{"compound": "Ba3ZrSnPbO9", "space_group": "P3m1", "method": "r2SCAN+rVV10", "remark": "doubtful: the cell and its end members may not have kept one structure", "mixing energy relative to Ba3Zr2PbO9 and Ba3Sn2PbO9 in the P-3m1 structure [meV per atom]": -11.15}